Task: estimate the RPBE on r2SCAN geometries result for Li_i diffusion in hexagonal Hf (#194) (remark: the same calculation in r2SCAN missed its lab check).
Answer: energy of the highest transition state relative to the substitutional impurity 2.25 eV

Task: estimate the PBEsol on HSE06 geometries result for Al on Ga's site next to B on Ga's site in wurtzite GaN (P63mc) (charge +1, spin 1/2, about Cs symmetry).
Answer: combined contribution of all aluminum atoms to the net spin magnetisation 0.00 electrons, combined contribution of all boron atoms to the net spin magnetisation 0.00 electrons, combined contribution of all gallium atoms to the net spin magnetisation 0.00 electrons and combined contribution of all nitrogen atoms to the net spin magnetisation 0.99 electrons